Zn5Se3STe (space group #8), biaxially strained by +2% in the (001) plane
functional: evGW0@r²SCAN
calculated lowest direct band-gap energy E_dir: 2.463 eV

SrSO4 (strontium sulfate) (space group #141), at the lattice parameters of CaSO4
functional: HSE06 hybrid DFT
calculated lowest direct band-gap energy E_dir: 8.482 eV